crystal; case; method; remark; log10(k∞/s⁻¹) at 200 °C; log10(k∞/s⁻¹) at 300 °C; log10(k∞/s⁻¹) at 400 °C
gas-phase reaction BMe2(NHtBu) → BMe2(NH2) + Me2C=CH2; -; transition-state theory on PBE0-D3(BJ); not checked against measurements; -22.1; -15.8; -11.3
the gas-phase reaction TiCl3(NEtMe) → TiCl3(NHMe) + C2H4; -; transition-state theory on ωB97M(2)//PBE0-D3(BJ); not checked against measurements; -19.0; -13.3; -9.2
gas-phase reaction MoHF5 → MoF4 + HF; -; transition-state theory on PBE0-D3(BJ); "not checked against measurements; the products need a change of spin"; 5.6; 7.1; 8.1
gas-phase reaction Sn(iBu)Cl3 → SnHCl3 + Me2C=CH2; -; transition-state theory on ωB97M(2)//PBE0-D3(BJ); not checked against measurements; -17.2; -11.9; -8.2
gas-phase reaction In(nBu)Cl2 → InHCl2 + C4H8; C4H8: 1-butene; transition-state theory on r2SCAN-D4//PBE0-D3(BJ); not checked against measurements; -7.1; -3.6; -1.1
gas-phase reaction PbEt4 → PbHEt3 + C2H4; -; transition-state theory on ωB97M-V; not checked against measurements; -20.3; -14.5; -10.4
gas-phase reaction TaCl4(NEt2) → TaHCl4 + EtN=CHMe; -; transition-state theory on PBE0-D3(BJ); "not checked against measurements; the saddle lies below the separated products"; -7.1; -3.6; -1.0
gas-phase reaction AlH2(OiPr) → AlH3 + Me2CO; -; transition-state theory on r2SCAN-D4//PBE0-D3(BJ); "not checked against measurements; the saddle lies below the separated products"; -2.8; 0.7; 3.2